DFT results

* reaction MoCp2Cl2* + Al* → MoCp2Cl* + AlCl* on Mo(110) precovered with 14.3 Al per nm², periodic surface cell of 1.75 square nanometres: harmonic transition-state theory on RPBE//rev-vdW-DF2 (remark: the barrier may be too high, as the path starts above the reactants' lowest state; a lower path, on which other bonds change too, may exist; may be too fast, as any rise to the separated fragments isn't counted) log₁₀(k_1/s⁻¹), forward step, per site with θ = 1 for each adsorbed reactant, T = 200 °C -0.2, log₁₀(k_1/s⁻¹), forward step, per site with θ = 1 for each adsorbed reactant, T = 300 °C 1.7, log₁₀(k_1/s⁻¹), forward step, per site with θ = 1 for each adsorbed reactant, T = 400 °C 3.0
* the reaction Ru(C2H5)Cp(CO)2* → RuCp(CO)2* + C2H5* on Ru(10-15) precovered with 8.9 NH per nm², 1.69 nm² cell: harmonic transition-state theory on RPBE//rev-vdW-DF2 (remark: may be too fast, as any rise to the separated fragments isn't counted; the reactant is unbound in this method, so this means little) log10 k_f(200 °C) in s⁻¹ -5.7, log10 k_f(300 °C) in s⁻¹ -2.4, log10 k_f(400 °C) in s⁻¹ -0.1